Calculated properties

1. Ti3InO6 in R3: GGA-PBEsol density of electronic states g(E) within roughly 0.4 eV on either side of the Fermi level 0.555 states/eV per atom, DOS spin polarization near EF 54.24 %, maximum local spin moment 0.641 Bohr magnetons, mixing energy relative to In2O3 and Ti2O3 in the R-3c structure 102.5 meV per atom
2. rhombohedral CdSnGe2Te2 in No. 160, V_Ge[0] (next to 1 Cd and 3 Ge), calculated in a cell of 24 atoms: rev-vdW-DF2 density of electronic states g(E) within roughly 0.4 eV on either side of the Fermi level 0.401 states/eV per atom
3. α-titanium sesquioxide: optB88-vdW (remark: doubtful) density of electronic states g(E) within roughly 0.4 eV on either side of the Fermi level 0.499 states/eV per atom
4. FeB-type zirconium monosilicide, biaxially strained by -0.75% in the (010) plane: GGA-PBE density of electronic states g(E) within roughly 0.4 eV on either side of the Fermi level 0.318 states/eV per atom
5. rhombohedral SnPt2Se6 in No. 148: PBE+D3(BJ) density of electronic states g(E) within roughly 0.4 eV on either side of the Fermi level 0.174 states/eV per atom
6. PbNi3SnS2 in R-3m: GGA-PBE (remark: doubtful) density of electronic states g(E) within roughly 0.4 eV on either side of the Fermi level 0.483 states/eV per atom
7. CsB3C5 in Amm2, neutral Cs interstitial, 36-atom cell: GGA-PBEsol density of electronic states g(E) within roughly 0.4 eV on either side of the Fermi level 0.145 states/eV per atom
8. C54 titanium disilicide in No. 70, biaxially strained by -3% in the (010) plane: r²SCAN density of electronic states g(E) within roughly 0.4 eV on either side of the Fermi level 0.315 states/eV per atom
9. Mg3ZnSe2S2 in P4/mmm: SCAN (remark: doubtful) density of electronic states g(E) within roughly 0.4 eV on either side of the Fermi level 0.023 states/eV per atom
10. cubic LiPd2Sn in No. 225, Au_Li, substitution level 1/8: GGA-PBEsol density of electronic states g(E) within roughly 0.4 eV on either side of the Fermi level 0.409 states/eV per atom
11. B2 ZrRu in No. 221, Zr_Ru[0], calculated in a cell of 32 atoms: GGA-PBE density of electronic states g(E) within roughly 0.4 eV on either side of the Fermi level 0.512 states/eV per atom
12. orthorhombic ZrTiSi2 in No. 26, V_Si[0] (next to 2 Si, 3 Ti and 4 Zr), calculated in a cell of 32 atoms: GGA-PBE density of electronic states g(E) within roughly 0.4 eV on either side of the Fermi level 0.527 states/eV per atom
13. trigonal Pd6GeSi2 in No. 157, Li_Pd (11-fold site), substitution level 1/18: GGA-PBEsol density of electronic states g(E) within roughly 0.4 eV on either side of the Fermi level 0.182 states/eV per atom
14. orthorhombic HfTi3Si8 in No. 21, V_Ti[0] (site 2 of 2), calculated in a cell of 36 atoms: r2SCAN+SOC density of electronic states g(E) within roughly 0.4 eV on either side of the Fermi level 0.371 states/eV per atom
15. orthorhombic NbWMo2S8 in No. 25: GFN1-xTB (tight binding) density of electronic states g(E) within roughly 0.4 eV on either side of the Fermi level 0.295 states/eV per atom
16. monoclinic Be5Fe2Al4 in No. 12, Zn_Be (site 3 of 3), substitution level 1/15: GGA-PBE density of electronic states g(E) within roughly 0.4 eV on either side of the Fermi level 0.379 states/eV per atom